Simulation summary

r2SCAN+rVV10 predicts that Ga2S2Te in I41md has an onset of strong absorption (10 per μm) of 2.863 eV, a reflectance at 589 nm of 23.20 %, a refractive index at 589 nm of 2.858, an extinction coefficient at 589 nm of 0.000, a refractive index at 193 nm of 2.035 and an extinction coefficient at 193 nm of 1.936.
r2SCAN meta-GGA gives FeCoRuGe in R-3m (2 + 2 superlattice) a calculated band gap of 0.00 eV.